Crystal & Case & Functional & Remark & O-Si bond distance [Å] & Shortest HB length rHB (H to acceptor, accepted from O–H) [Å] \\
\hline
amorphous SiO2 with 4.1 OH per nm² & surface O atom (bonded to Si; accepting 2 H bonds from O; 0.6 Å below the adsorbate-free surface's top heavy atom) beside reacted 1,3-dimethylimidazol-2-ylidene (turned into C5H9N2 (with H from the slab, with no bond to the surface)), coverage 0.69 per nm² & r2SCAN+rVV10 & one small patch, and a learned potential made the glass; the surface is metastable, as it has a lower form; other products may be lower & 1.57 & 1.41 \\